First-principles data

r²SCAN gives Nb$_{3}$V$_{8}$Mo intermetallic [P3m1] a mean density of states in a window of roughly ±0.4 eV centred on E$_{F}$ of 0.831 states/eV per atom.
HISS gives cobalt zirconium silicide (Co$_{2}$ZrSi$_{2}$) [I4/mmm] a mean density of states in a window of roughly ±0.4 eV centred on E$_{F}$ of 0.271 states/eV per atom.
HSE gives neutral Va$_\text{N}$ in HfZrCN [I-4m2] (32-atom cell) a mean density of states in a window of roughly ±0.4 eV centred on E$_{F}$ of 0.208 states/eV per atom.
SOGGA predicts that Li$_\text{Ni}$ in RuRh$_{2}$NiAl$_{4}$ intermetallic [Amm2] (1 in 4) has a mean density of states in a window of roughly ±0.4 eV centred on E$_{F}$ of 0.335 states/eV per atom.
r²SCAN gives molybdenum ruthenium silicide (MoRu$_{2}$Si) [P4/mmm] a mean density of states in a window of roughly ±0.4 eV centred on E$_{F}$ of 0.559 states/eV per atom.
GGA-PBEsol gives a neutral Mg-on-Ga antisite in Mg2FeGa3 [P63/mmc] (36-atom cell) a mean density of states in a window of roughly ±0.4 eV centred on E$_{F}$ of 0.578 states/eV per atom, a spin polarization near E$_{F}$ of -15.46 %, a M$_{tot}$ per cell of 4.63 Bohr magnetons and a maximum spin magnetic moment on a single atom of 0.990 Bohr magnetons.
r2SCAN+rVV10 gives a neutral Mo vacancy in Hf2Mo3Cr [R-3m] (24-atom cell) a mean density of states in a window of roughly ±0.4 eV centred on E$_{F}$ of 0.806 states/eV per atom.
GGA-PBEsol predicts that Co$_{2}$NiGa$_{3}$ intermetallic [P4/mmm] has a mean density of states in a window of roughly ±0.4 eV centred on E$_{F}$ of 0.540 states/eV per atom.
AM05 predicts that Li substituting for Ru in RuN2 [Pnnm] (1 in 8) has a mean density of states in a window of roughly ±0.4 eV centred on E$_{F}$ of 0.453 states/eV per atom.
HSE predicts that N$_\text{C}$ (next to 6 Zr) in ordered Hf$_{0.25}$Zr$_{0.75}$C [R-3m] (1 in 16) has a mean density of states in a window of roughly ±0.4 eV centred on E$_{F}$ of 0.109 states/eV per atom.
optB88-vdW predicts that neutral S$_\text{Te}$ (site 2 of 3) in ordered NbWS$_{2.5}$Te$_{1.5}$ [P3m1] (36-atom cell) has a mean density of states in a window of roughly ±0.4 eV centred on E$_{F}$ of 0.454 states/eV per atom.
GGA-PBEsol gives Ni3CuS8 [R-3] (remark: doubtful: the cells may be in different spin or electronic states, so their differences needn't come from the stated change) a mean density of states in a window of roughly ±0.4 eV centred on E$_{F}$ of 0.630 states/eV per atom.
GGA-PBEsol gives neutral Se$_\text{Te}$ (site 7 of 7) in WV$_{3}$SeTe$_{7}$ [R3m] (36-atom cell) a mean density of states in a window of roughly ±0.4 eV centred on E$_{F}$ of 0.442 states/eV per atom, a spin polarization near E$_{F}$ of -16.38 %, a M$_{tot}$ per cell of 8.26 Bohr magnetons and a maximum spin magnetic moment on a single atom of 1.260 Bohr magnetons.
GGA-PBEsol predicts that Cd$_\text{Rh}$ in CrRh$_{3}$ intermetallic [Pm-3m] (1 in 24) has a mean density of states in a window of roughly ±0.4 eV centred on E$_{F}$ of 1.002 states/eV per atom, a spin polarization near E$_{F}$ of 32.45 %, a M$_{tot}$ per cell of 10.68 Bohr magnetons and a maximum spin magnetic moment on a single atom of 1.991 Bohr magnetons.
optB88-vdW predicts that MnFe2PtNi2 [Pm] has a mean density of states in a window of roughly ±0.4 eV centred on E$_{F}$ of 0.913 states/eV per atom, a spin polarization near E$_{F}$ of -15.59 % and a maximum spin magnetic moment on a single atom of 3.190 Bohr magnetons.
WC gives manganese cobalt germanide (MnCo$_{2}$Ge) [Fm-3m] a mean density of states in a window of roughly ±0.4 eV centred on E$_{F}$ of 0.400 states/eV per atom, a spin polarization near E$_{F}$ of 64.70 % and a maximum spin magnetic moment on a single atom of 2.912 Bohr magnetons. When MnCo2Ge (Fm-3m) is measured, the ordered moment is 3.6 μB (L21, for Mn).
r²SCAN predicts that a neutral Li interstitial in RbLiHgF6 [P312] (27-atom cell) has a mean density of states in a window of roughly ±0.4 eV centred on E$_{F}$ of 0.437 states/eV per atom.
HSE gives ordered Hf$_{0.5}$Zr$_{0.5}$N [P321] a mean density of states in a window of roughly ±0.4 eV centred on E$_{F}$ of 0.400 states/eV per atom.
HSE gives neutral Cu$_\text{Pt}$ (next to 2 Cu and 10 Pt) in Pt$_{8}$Cu intermetallic [I4/mmm] (27-atom cell) a mean density of states in a window of roughly ±0.4 eV centred on E$_{F}$ of 0.750 states/eV per atom.
rMS-RPBEl predicts that W$_\text{Cr}$ in Mo$_{7}$Cr intermetallic [R-3m] (1 in 4) has a mean density of states in a window of roughly ±0.4 eV centred on E$_{F}$ of 0.678 states/eV per atom.
r2SCAN+rVV10 predicts that Ga$_\text{Si}$ in scandium nickel silicide (Sc$_{2}$Ni$_{2}$Si) [Immm] (25% Ga) has a mean density of states in a window of roughly ±0.4 eV centred on E$_{F}$ of 0.690 states/eV per atom.
WC predicts that Co substituting for Fe in fcc Fe [Fm-3m] (12.5% Co) has a mean density of states in a window of roughly ±0.4 eV centred on E$_{F}$ of 1.448 states/eV per atom, a spin polarization near E$_{F}$ of -35.43 %, a M$_{tot}$ per cell of 19.45 Bohr magnetons and a maximum spin magnetic moment on a single atom of 2.591 Bohr magnetons.
HSE predicts that Pd$_\text{Au}$ in BaAu$_{2}$Ga$_{2}$ intermetallic [I4/mmm] (1 in 10) has a mean density of states in a window of roughly ±0.4 eV centred on E$_{F}$ of 0.454 states/eV per atom.
GGA-PBEsol gives Ba2TiMoO6 [Fm-3m] (remark: doubtful) a mean density of states in a window of roughly ±0.4 eV centred on E$_{F}$ of 0.388 states/eV per atom.
r²SCAN gives ScTe [P63/mmc] a mean density of states in a window of roughly ±0.4 eV centred on E$_{F}$ of 0.658 states/eV per atom.
GGA-PBEsol gives a neutral C vacancy in Ti3Hf2C2N3 [R-3m] (40-atom cell) a mean density of states in a window of roughly ±0.4 eV centred on E$_{F}$ of 0.331 states/eV per atom.
r²SCAN predicts that neutral Ag$_\text{Mg}$ in MgAu$_{5}$Ag$_{2}$ intermetallic [C2/m] (32-atom cell) has a mean density of states in a window of roughly ±0.4 eV centred on E$_{F}$ of 0.276 states/eV per atom.
OFR2 predicts that Ge$_\text{Ga}$ in vanadium gallium carbide (V$_{3}$GaC$_{2}$) [P6$_{3}$/mmc] (1 in 8) has a mean density of states in a window of roughly ±0.4 eV centred on E$_{F}$ of 0.570 states/eV per atom.
HSE predicts that Fe$_{2}$Rh$_{8}$Zn$_{2}$Sn$_{3}$Pb [I4/mmm] has a mean density of states in a window of roughly ±0.4 eV centred on E$_{F}$ of 0.300 states/eV per atom, a spin polarization near E$_{F}$ of -32.21 % and a maximum spin magnetic moment on a single atom of 3.648 Bohr magnetons.
HISS gives Fe$_\text{Co}$ (site 4 of 4) in CoCu intermetallic [P3m1] (6.25% Fe) (remark: doubtful: the run may have ended in a false, metastable or unconverged electronic or spin state) a mean density of states in a window of roughly ±0.4 eV centred on E$_{F}$ of 0.230 states/eV per atom, a spin polarization near E$_{F}$ of -3.52 %, a M$_{tot}$ per cell of 30.62 Bohr magnetons and a maximum spin magnetic moment on a single atom of 3.372 Bohr magnetons.
TM gives Ga$_\text{Zn}$ in BaZnSn intermetallic [P6$_{3}$/mmc] (1 in 8) a mean density of states in a window of roughly ±0.4 eV centred on E$_{F}$ of 0.438 states/eV per atom.
r²SCAN gives Au$_\text{Co}$ in B2 CoFe [Pm-3m] (1 in 16) a mean density of states in a window of roughly ±0.4 eV centred on E$_{F}$ of 0.501 states/eV per atom, a spin polarization near E$_{F}$ of -50.52 %, a M$_{tot}$ per cell of 74.11 Bohr magnetons and a maximum spin magnetic moment on a single atom of 2.991 Bohr magnetons.